First-principles data

* N on Si's site near the interface of pseudomorphic Si0.75Ge0.25 on Si(001), 7.2 Å into the Si from interface 1, at a site bonded to 4 Si: r2SCAN (remark: one site in one model; shallow levels aren't counted) energetically favoured charge state with E_F at the top of the Si0.75Ge0.25 valence band 0.00 e, most stable defect charge when the Fermi energy is at the bottom of the Si0.75Ge0.25 conduction band -1 e
* normal Si-Si bond with an extra H atom near the interface of SiO2 on the (001) face of Si0.75Ge0.25 strained to Si, 1.6 Å into the Si0.75Ge0.25 from interface 1: HISS (remark: one site in one model; shallow levels aren't counted; its depth differs with its charge) energetically favoured charge state with E_F at the top of the Si0.75Ge0.25 valence band 1 e, most stable defect charge when the Fermi energy is at the bottom of the Si0.75Ge0.25 conduction band -1 e